With r²SCAN, we obtain for the B_Si–B_Si pair in alpha-quartz SiO2 (P3_221) a binding energy for (B_Si-B_Si)^- formed from B_Si^- + B_Si^0 (positive if bound) of 0.59 eV and a binding energy for (B_Si-B_Si)^2- formed from B_Si^- + B_Si^- (positive if bound) of -1.34 eV.

With r²SCAN, we obtain for the (010) surface of ScTi2Sn intermetallic (Cmcm) (Sc termination above Sn) a workfunction of 3.26 eV.

Calculations on the O_i–O_i pair in sapphire (Al2O3) with PBE0 yield a binding energy for (O_i-O_i)^2+ formed from O_i^+ + O_i^+ (positive if bound) of 0.28 eV, a binding energy for (O_i-O_i)^+ formed from O_i^0 + O_i^+ (positive if bound) of 0.55 eV, a binding energy for (O_i-O_i)^0 formed from O_i^0 + O_i^0 (positive if bound) of 0.40 eV and a binding energy for (O_i-O_i)^2- formed from O_i^2- + O_i^0 (positive if bound) of 0.80 eV.

Calculations on Nb on Mo's site in 2H-MoSe2 (P63/mmc) with r2SCAN+rVV10 with HSE06 band edges yield a trap level Et − Ev (-/0) of 0.08 eV and a trap depth Ec − Et (-/0) of 1.31 eV.

Calculations on the (100) surface of KAgF4 (I4/mcm) (ending in 2 F over KAg, from the bulk band edges) with HSE06 yield a conduction band minimum below the vacuum level of 5.91 eV.

With HSE06, we obtain for Tm on Ag's site in AgZn2InS4 (I-42m) (remark: further charges may be stable; 4f levels left out) a trap level Et − Ev (0/2+) of 2.05 eV and a trap depth Ec − Et (0/2+) of 0.12 eV.

Calculations on CaTc2O8 (calcium technetium oxide) (P-3m1) with r2SCAN+rVV10 yield a layer thickness z_max − z_min from atomic coordinates of 7.06 Å, a monolayer strain on release from the crystal of -2.0 %, an interlayer d-spacing of the bulk of 4.94 Å and a shortest interlayer contact distance d_min of 3.16 Å.

Calculations on the (1-10) surface of SrRhF6 (strontium rhodium fluoride) (P-1) (F termination above F and F) with r²SCAN yield a surface energy γ of 0.25 J/m2.